Ru2TlLiO8 [#148] by DFT-r2SCAN -> magnitude of the Ru spin magnetic moment with spin-orbit coupling 0.39 μ_B, net spin magnetic moment including spin–orbit interaction 1.99 μB per formula unit
PuFrO4 [#123] by r2SCAN+U -> magnitude of the Pu spin magnetic moment with spin-orbit coupling 1.05 μ_B
Mg2PuCe6 [#12] by DFT-r2SCAN -> magnitude of the Ce spin magnetic moment with spin-orbit coupling 0.36 μ_B, net spin magnetic moment including spin–orbit interaction 3.71 μB per formula unit
NpCdRa2O6 [#225] by DFT-r2SCAN -> magnitude of the Np spin magnetic moment with spin-orbit coupling 0.95 μ_B
K3PuO4(OH)2·2H2O [#14] by r2SCAN+U -> magnitude of the Pu spin magnetic moment with spin-orbit coupling 0.96 μ_B, net spin magnetic moment including spin–orbit interaction 0.95 μB per formula unit
NpPtBa2O6 [#12] by DFT-r2SCAN -> magnitude of the Np spin magnetic moment with spin-orbit coupling 0.91 μ_B
Ni2U3P4 [#12] by DFT-r2SCAN -> magnitude of the Ni spin magnetic moment with spin-orbit coupling 0.13 μ_B, net spin magnetic moment including spin–orbit interaction 6.20 μB per formula unit
URhTlSe3 [#63] by r2SCAN+rVV10 -> magnitude of the Rh spin magnetic moment with spin-orbit coupling 0.20 μ_B, magnitude of the U spin magnetic moment with spin-orbit coupling 1.42 μ_B